gas-phase dissociative ionization e⁻ + n-C4F9 → CF3CF2CF2CF⁺ (rearranged) + F + 2 e⁻, parent molecule: nonafluorobutyl radical / r2SCAN-D4//ωB97X-D3(BJ) (remark: not checked against measurements) / 0 K thermochemical threshold energy 14.02 eV
gas-phase dissociative electron attachment e⁻ + BEtCl2 → BCl2⁻ + C2H5 / r2SCAN-D4//ωB97X-D3(BJ) (remark: not checked against measurements) / 0 K thermochemical threshold energy 2.91 eV
gas-phase dissociative ionization e⁻ + Ta(OMe) → Ta + OCH3⁺ (rearranged) + 2 e⁻ / B2GP-PLYP-D3(BJ)//ωB97X-D3(BJ) (remark: not checked against measurements; includes a large, rough spin-orbit shift; spin-contaminated; an atom's spin-orbit lowering may be too small) / 0 K thermochemical threshold energy 11.53 eV
gas-phase dissociative ionization e⁻ + InMe2(OAc) → InMe(OAc) + CH3⁺ + 2 e⁻ / ωB97M-V//ωB97X-D3(BJ) (remark: not checked against measurements) / 0 K thermochemical threshold energy 12.55 eV
reaction TaS2(g) + e⁻ → TaS⁺(g) + S⁻(g) + e⁻ / PBE0-D3(BJ)//ωB97X-D3(BJ) (remark: not checked against measurements; a ground state's spin is unsure) / 0 K thermochemical threshold energy 10.71 eV
capture of a free electron by vapor-phase AsH2(NH2) with dissociation to AsH2⁻ + NH2 / PBE0-D3(BJ)//ωB97X-D3(BJ) (remark: not checked against measurements) / 0 K thermochemical threshold energy 1.47 eV
gas-phase ion-pair formation e⁻ + AlMe → Al⁺ + CH3⁻ + e⁻ / ωB97M-V//ωB97X-D3(BJ) (remark: not checked against measurements) / 0 K thermochemical threshold energy 8.73 eV
gas-phase dissociative electron attachment e⁻ + Te(iPr)2 → Te(iPr) + iPr⁻ / r2SCAN-D4//ωB97X-D3(BJ) (remark: not checked against measurements; a structure keeps a stray imaginary mode) / 0 K thermochemical threshold energy 2.24 eV
reaction RhH(CO)(g) + e⁻ → RhH(g) + CO⁺(g) + 2e⁻ / ωB97M-V//ωB97X-D3(BJ) (remark: not checked against measurements) / 0 K thermochemical threshold energy 16.02 eV
gas-phase dissociative ionization e⁻ + AlH2(NMe3) → AlH2⁺ + NMe3 + 2 e⁻ / PBE0-D3(BJ)//ωB97X-D3(BJ) (remark: not checked against measurements) / 0 K thermochemical threshold energy 8.41 eV
gas-phase ion-pair formation e⁻ + MoCpH(CO)3 → MoCp(CO)3⁺ + H⁻ + e⁻ / B2GP-PLYP-D3(BJ)//ωB97X-D3(BJ) (remark: not checked against measurements) / 0 K thermochemical threshold energy 9.65 eV
gas-phase electron-impact dissociative ionization e + SiHFBr → SiHBr⁺ + F + 2e / r2SCAN-D4//ωB97X-D3(BJ) (remark: not checked against measurements) / 0 K thermochemical threshold energy 14.11 eV
the gas-phase dissociative electron attachment e⁻ + Si2H5(NiPr2) → NiPr2 + Si2H5⁻, parent molecule: (diisopropylamino)disilane / B2GP-PLYP-D3(BJ)//ωB97X-D3(BJ) (remark: not checked against measurements) / 0 K thermochemical threshold energy 1.94 eV
gas-phase dissociative ionization e⁻ + GeMeI3 → GeI3 + CH3⁺ + 2 e⁻ / PBE0-D3(BJ)//ωB97X-D3(BJ) (remark: not checked against measurements) / 0 K thermochemical threshold energy 12.86 eV
the gas-phase dissociative ionization e⁻ + Zn(CH2tBu)Cl → ZnCl + CH2tBu⁺ (rearranged) + 2 e⁻ / r2SCAN-D4//ωB97X-D3(BJ) (remark: not checked against measurements) / 0 K thermochemical threshold energy 9.38 eV
gas-phase reaction e + Si2H3 → SiH2Si + H⁺ + 2e, parent molecule: disilenyl radical / CCSD(T)//ωB97X-D3(BJ) (remark: not checked against measurements) / 0 K thermochemical threshold energy 16.26 eV